At the r2SCAN+rVV10 level, MnGaAlTe3Se (Pmn21) shows a maximum local magnetic moment of 4.26 Bohr magnetons, a μ0M of 0.00 T and an energy change from FM to the most stable non-FM ordering of -67 meV per magnetic atom. At the DFT-r2SCAN level, ScNi2Pd4 (Cmmm) shows a crystallographic density Dx of 9.84 g/cm^3, a formation energy ΔEcp relative to the most competing phases of 44 meV per atom, an atomization energy per atom of 4.71 eV atom⁻¹ and a Fermi-level density of states of 0.62 per eV per atom. At the DFT-HSE06 level, Al2MoO6 (C2) shows a calculated electronic band gap of 4.23 eV. According to HSEsol, InMoO3 (R3c) has a maximum local magnetic moment of 1.64 Bohr magnetons, a μ0M of 0.00 T and an energy change from FM to the most stable non-FM ordering of -33 meV per magnetic atom. According to r2SCAN+rVV10, AgTaSb2S6 (P21/c) has a ΔHf of -0.54 eV atom⁻¹. According to DFT-r2SCAN, ErMo3 (P21/m) has a volume per atom of 19.1 Å³/atom. According to DFT-r2SCAN, CaCuNiTe3 (P3) has a volume per atom of 25.4 Å³/atom. At the HSE06 with spin-orbit coupling level, NaLi3Bi2 (P-3m1) shows a calculated electronic band gap of 0.00 eV. According to DFT-r2SCAN, Co2NiAl4 (P4/mmm) has an altermagnetic (AM) stabilisation energy ΔE = min(E_non-AM) − min(EAM) of -11.3 meV per magnetic atom. According to DFT-r2SCAN, Ba2SnGeO6 (R-3m) has a ΔHf of -2.45 eV atom⁻¹. At the DFT-r2SCAN level, SrV2O4Se2 (C2/m) shows a crystallographic density Dx of 4.26 g/cm^3, a formation energy ΔEcp relative to the most competing phases of 159 meV per atom and an atomization energy per atom of 5.21 eV atom⁻¹. According to DFT-r2SCAN, a (21-30) slab of HfZn3 (P63/mmc) has a vacuum work function of 4.47 eV.